First-principles data

At the DFT-PBEsol level, rhombohedral Cs<sub>2</sub>SeN<sub>2</sub> [R-3m, rhombohedral] (remark: without LO-TO splitting) shows a highest zone-center phonon of 2206 cm⁻¹.

According to DFT-PBEsol, Pb2MgSnTe4 [P2/m] (remark: without LO-TO splitting) has a highest zone-center phonon of 166 cm⁻¹.

According to DFT-PBEsol, tetragonal Ga<sub>4</sub>LaSr [I-4m2, tetragonal] has a resistivity times mean free path, ρλ (in the basal plane) of 14.88 10⁻¹⁶ Ω m², a resistivity times mean free path, ρλ (along c) of 23.30 10⁻¹⁶ Ω m² and a Poisson's ratio (Hill average) of 0.261.

According to PET-OMAD-S (machine-learned potential), orthorhombic AgLuBaSe<sub>3</sub> [Cmcm, orthorhombic] (remark: without LO-TO splitting) has a highest zone-center phonon of 178 cm⁻¹.